First-principles data

## an extra H atom in amorphous Ta50N32O18, mean over cells, most stable site half filled in equilibrium with ideal H2 gas
r2SCAN results
remark: not checked against measurements; a learned potential made the glass
log10 of the gas pressure in bar at 25 °C: -13.6
log10 of the gas pressure in bar at 100 °C: -9.5
log10 of the gas pressure in bar at 400 °C: -2.1

## one fluorine atom introduced into the amorphous W2N structure, for 50% equilibrium filling of the most stable site under ideal F2 gas, averaged over the simulated samples
RPBE on rescaled r²SCAN geometries results
remark: not checked against measurements; the glass itself settled at a site, which makes this unsure; a most stable site has a host atom moved to another place, and a lower one may have been missed; a cell of the glass isn't fully settled; a learned potential made the glass
log10 of the gas pressure in bar at 25 °C: -71.2
log10 of the gas pressure in bar at 100 °C: -55.2
log10 of the gas pressure in bar at 400 °C: -26.9

## one hydrogen atom introduced into the amorphous Ti37Al27C36 structure, for 50% equilibrium filling of the most stable site under ideal H2 gas, averaged over the simulated samples
RPBE on rescaled r²SCAN geometries results
remark: not checked against measurements; a learned potential made the glass
log10 of the gas pressure in bar at 25 °C: -1.5
log10 of the gas pressure in bar at 100 °C: 0.2
log10 of the gas pressure in bar at 400 °C: 3.2

## one hydrogen atom introduced into the amorphous Ti35Si22N43 structure, for 50% equilibrium filling of the most stable site under ideal H2 gas, averaged over the simulated samples
RPBE on rescaled r²SCAN geometries results
remark: not checked against measurements; a learned potential made the glass
log10 of the gas pressure in bar at 25 °C: 1.5
log10 of the gas pressure in bar at 100 °C: 2.6
log10 of the gas pressure in bar at 400 °C: 4.5